Simulation summary

Compound, Case, Method, Remark, NQCC C_Q for ¹⁷O [MHz], Asymmetry parameter η of the electric field gradient tensor
low-density amorphous structure of InGaZnO4 at 5.53 grams per cubic centimetre, "O atom (of a hydroxyl; neighbours Zn at 2.09 Å (which has 4 O), In at 2.11 Å (5 O), In at 2.27 Å (5 O); H at 0.970 Å; 0.97 Å from the defect) at an O vacancy holding two H (charge +2; as one H on metal and a hydroxyl; the missing O was bonded to 1 In, 1 Ga and 1 Zn; nearest metals Zn at 1.9 Å, In at 2.1 Å, Ga at 2.7 Å, Zn at 3.4 Å and Zn at 3.4 Å)", HSE06 on r²SCAN geometries, such values missed their lab check; a learned potential made the glass, -6.68, 0.56